Computed values

formula	symmetry	case	functional	remark	isotropic ¹³C hyperfine coupling constant [MHz]	b(¹³C) (where A∥ = a + 2b) [MHz]	integrated spin magnetization in the atom's Voronoi volume [electrons]
4H-SiC	P6_3mc	complex of substitutional B on the C site and the O interstitial, 4H polytype, charge 0, spin 1/2, on the hexagonal site of C, about Cs symmetry, nucleus: C with 4 Si at 1.86 to 1.90 Å, 3.0 Å from the atom with the most spin, mean of 2 alike	DD-PBE0 on HSE06 geometries	this charge is never the stable one	17.3	3.42	0.033